Simulation summary

Formula; Symmetry; System; Functional; Remark; Surface energy σ [J m⁻²]; measured
PtTe2(10-10) surface; P-3m1; slab thickness = 3.5 Å; PBE; -; 0.25; -
Ta2NbP3; P-62m; (10-10) surface, 4.9 Å film; PBEsol; -; 2.68; -
L10 MnGa; P4/mmm; (101) surface, 8.7 Å film; SevenNet-0 (machine-learned potential); -; 1.24; -
SrFe2O3; Cmmm; (100) surface, 5.8 Å film; MACE-MPA-0 (machine-learned potential); -; 0.88; -
Na2Au(101) surface; I4/mcm; slab thickness = 6.5 Å; PBEsol; doubtful: it includes the strain energy of another functional's geometry; 0.40; -
Al2GaB3N3P3(10-10) surface; P31m; slab thickness = 9.6 Å; PW91; doubtful: it includes the strain energy of another functional's geometry; 1.24; -
ZnSnSb2; I-42d; (110) surface, 4.4 Å film; PBEsol; -; 0.47; -
Ti(111) surface; Fm-3m; slab thickness = 9.5 Å; PBEsol; doubtful: it includes the strain energy of another functional's geometry; 1.99; Ti (phase not stated): mean surface energy = 1.7 J/m² (high temperature, printed temperature unit doubtful)
Si5CGe4(100) surface; Imm2; slab thickness = 5.6 Å; PBE; doubtful: it includes the strain energy of another functional's geometry; 0.96; -
Fe2Ni(0001) surface; P-3m1; slab thickness = 9.7 Å; MEAM (force field); -; 2.29; -
wurtzite ZnS(11-20) surface; -; slab thickness = 5.7 Å; PBEsol; -; 0.51; -
CoNiSi4(11-20) surface; R-3m; slab thickness = 5.7 Å; PBEsol; doubtful: it includes the strain energy of another functional's geometry; 1.86; -
MnP-type PdGe(010) surface; Pnma; slab thickness = 5.3 Å; PBEsol; -; 1.30; -
Pd(001) surface; Fm-3m; slab thickness = 15.5 Å; MEAM (force field); -; 1.73; Pd (fcc, Fm-3m): mean surface energy = 2.1 J/m²
fcc Cu(001) surface; -; slab thickness = 3.6 Å; EAM (force field); -; 1.35; Cu (Fm-3m): mean surface energy = 1.65 J/m² (solid-vapor)
Li3AuS2(010) surface; Ibam; slab thickness = 11.2 Å; PBEsol; -; 0.57; -
Hf4ZrC5(100) surface; C2/m; slab thickness = 14.1 Å; PBEsol; -; 4.23; -
Ag(111) surface; Fm-3m; slab thickness = 7.0 Å; CHGNet 0.3.0 (machine-learned potential); -; 0.49; Ag (Fm-3m): mean surface energy = 1.14 J/m²
In5As3Sb2(100) surface; Imm2; slab thickness = 4.5 Å; PBE; -; 0.32; -
TiSiC2(11-20) surface; P3m1; slab thickness = 8.1 Å; PET-OMat-S (machine-learned potential); -; 1.77; -
MoGeSi(110) surface; I4mm; slab thickness = 11.6 Å; PBEsol; doubtful: it includes the strain energy of another functional's geometry; 2.19; -
white tin (Sn); -; (001) surface plane, slab thickness = 8.7 Å; PBEsol; -; 0.69; Sn (I41/amd): mean surface energy = 0.685 J/m² (in Sn vapour, wire stretching)
CdZnS2(11-20) surface; R3m; slab thickness = 8.0 Å; PBE; -; 0.32; -
RuNiAl2(110) surface; P4/mmm; slab thickness = 4.2 Å; PBE; -; 2.07; -
rutile-type SiO2(110) surface; -; slab thickness = 14.7 Å; BKS (force field); -; 2.94; SiO2 (phase not stated): mean surface energy = 0.287 J/m² (surface free energy in vacuo)
TaWSi4(010) surface; Cmmm; slab thickness = 16.0 Å; PBEsol; -; 2.48; -
zinc-blende InSb(110) surface; F-43m; slab thickness = 9.4 Å; PET-OMat-S+D3(BJ) (machine-learned potential); -; 0.53; -
AgCuSn; I4/mmm; (001) surface, 12.8 Å film; LDA; doubtful: it includes the strain energy of another functional's geometry; 0.69; -
Fe6Co5Ni; Cmmm; (010) surface, 17.8 Å film; EAM (force field); -; 1.74; -
Pt2Cu3(10-11) surface; R-3m; slab thickness = 6.9 Å; PBE; doubtful: it includes the strain energy of another functional's geometry; 2.03; -
PdNiGe2; Pmn21; (100) surface, 5.4 Å film; PET-OMat-S (machine-learned potential); -; 1.04; -
GdFe2Sb2; I4/mmm; (101) surface, 7.5 Å film; PET-OMat-S (machine-learned potential); -; 0.58; -